1. VWB2 [Amm2, orthorhombic]: r2SCAN+rVV10 density of states within about 0.2 eV of the Fermi energy 0.423 states/eV per atom, mean magnitude of the group velocity on the Fermi surface 4.856 10⁵ m/s
2. BaAu3Cu2 [P6/mmm], on the lattice of BaPt3Cu2: HSEsol density of states within about 0.2 eV of the Fermi energy 0.282 states/eV per atom, polycrystalline shear modulus in the Voigt-Reuss-Hill approximation 52.25 GPa, Young's modulus (Voigt–Reuss–Hill average) 141.1 GPa, c11 231.2 GPa, c12 122.0 GPa, c13 118.9 GPa
3. Pt6InSb [P4/mmm, tetragonal]: LDA density of states within about 0.2 eV of the Fermi energy 0.371 states/eV per atom
4. VW2Se4Te2 [P3m1, trigonal]: rVV10 density of states within about 0.2 eV of the Fermi energy 0.223 states/eV per atom, DOS spin polarization near E_F -14.27 %, maximum site-projected spin moment 0.860 Bohr magnetons
5. CoAu5Ga2Bi2 [P3m1, trigonal]: WC density of states within about 0.2 eV of the Fermi energy 0.476 states/eV per atom
6. NbGeO4 [I-4, tetragonal]: LDA density of states within about 0.2 eV of the Fermi energy 0.458 states/eV per atom
7. RuIrCo [P3m1], at 12 GPa: PBEsol density of states within about 0.2 eV of the Fermi energy 1.046 states/eV per atom, DOS spin polarization near E_F 3.25 %, maximum site-projected spin moment 1.386 Bohr magnetons, element-resolved orbital moment for the most magnetic element 0.074 Bohr magnetons
8. Pb2FeMoO6 [P4/mmm, tetragonal]: r2SCAN (remark: doubtful) density of states within about 0.2 eV of the Fermi energy 0.194 states/eV per atom, DOS spin polarization near E_F -93.64 %, maximum site-projected spin moment 4.028 Bohr magnetons
9. CoNiCu3 [Imm2, orthorhombic]: r2SCAN density of states within about 0.2 eV of the Fermi energy 0.491 states/eV per atom, DOS spin polarization near E_F -36.09 %, maximum site-projected spin moment 1.990 Bohr magnetons
10. Ti3Mo2C2N3 [R3m, rhombohedral], at 16 GPa: AM05 (remark: doubtful: the average over energy may be far from the value at the Fermi level itself, and can even change the other way) density of states within about 0.2 eV of the Fermi energy 0.411 states/eV per atom
11. V5Se4 [I4/m], +2.25% biaxial strain in the (001) plane: r2SCAN (remark: doubtful: the average over energy may be far from the value at the Fermi level itself, and can even change the other way) density of states within about 0.2 eV of the Fermi energy 0.677 states/eV per atom
12. La4NiPt3Sn2 [Cm], +1% biaxial strain in the (010) plane: r2SCAN+rVV10 density of states within about 0.2 eV of the Fermi energy 0.637 states/eV per atom
13. BaZn2Si [P6_3/mmc, hexagonal]: LAK density of states within about 0.2 eV of the Fermi energy 0.509 states/eV per atom
14. Hf5Te4 [I4/m, tetragonal], +3% shear strain between [001] and [100]: MS1 density of states within about 0.2 eV of the Fermi energy 0.537 states/eV per atom
15. VB4 [Immm, orthorhombic]: N12 density of states within about 0.2 eV of the Fermi energy 0.316 states/eV per atom
16. Nb3P2 [P4/mbm, tetragonal], on the lattice of Nb3B2: HSE06 density of states within about 0.2 eV of the Fermi energy 0.437 states/eV per atom